With Boltzmann equation in r2SCAN+rVV10, we obtain for orthorhombic Cd1 Pb1 S4 Si1 [P212121] a coherence fraction κC/(κP + κC) at 300 K in vdW-corrected r2SCAN of 40 %, a lattice thermal conductivity anisotropy ratio κ_max/κ_min at 300 K (BTE, r2SCAN) of 1.17, a lowest principal lattice thermal conductivity at 300 K from the phonon Boltzmann equation with r2SCAN force constants of 0.47 W/mK, a mean relative phonon linewidth at 300 K (dispersion-corrected r2SCAN) of 5.4 % and an orientation-averaged phonon thermal conductivity at 300 K from r²SCAN Boltzmann transport calculations of 0.51 W/mK.
With Boltzmann equation in r2SCAN+rVV10, we obtain for Rb3KGa4O8 [P212121] a coherence fraction κC/(κP + κC) at 300 K in vdW-corrected r2SCAN of 50 %, a mean relative phonon linewidth at 300 K (dispersion-corrected r2SCAN) of 4.3 % and an orientation-averaged phonon thermal conductivity at 300 K from r²SCAN Boltzmann transport calculations of 1.30 W/mK.
With Boltzmann equation in r2SCAN+rVV10, we obtain for monoclinic Ag3 Li1 O6 Si2 [P21] a coherence fraction κC/(κP + κC) at 300 K in vdW-corrected r2SCAN of 44 %, a lattice thermal conductivity anisotropy ratio κ_max/κ_min at 300 K (BTE, r2SCAN) of 1.67, a lowest principal lattice thermal conductivity at 300 K from the phonon Boltzmann equation with r2SCAN force constants of 0.92 W/mK, a mean relative phonon linewidth at 300 K (dispersion-corrected r2SCAN) of 5.4 % and an orientation-averaged phonon thermal conductivity at 300 K from r²SCAN Boltzmann transport calculations of 1.15 W/mK.